Simulation summary

HfTi3N4 in Pm-3m, #221 by r²SCAN => scattering efficiency of the most intense Raman band 0 ×10⁻⁹ per cm per sr, Raman scattering efficiency dS/dΩ summed over all modes 0 ×10⁻⁹ per cm per sr
Ta3W in P4/mmm, #123 by r²SCAN => scattering efficiency of the most intense Raman band 0 ×10⁻⁹ per cm per sr, Raman scattering efficiency dS/dΩ summed over all modes 0 ×10⁻⁹ per cm per sr
rock-salt BaTe in Fm-3m, #225 by r2SCAN+rVV10 and r2SCAN => scattering efficiency of the most intense Raman band 0 ×10⁻⁹ per cm per sr, Raman scattering efficiency dS/dΩ summed over all modes 0 ×10⁻⁹ per cm per sr, average electronic contribution to the dielectric constant 5.38 [expt.: electronic permittivity 5.3 (rock-salt)]
B2 NiAl in Pm-3m by r²SCAN => scattering efficiency of the most intense Raman band 0 ×10⁻⁹ per cm per sr, Raman scattering efficiency dS/dΩ summed over all modes 0 ×10⁻⁹ per cm per sr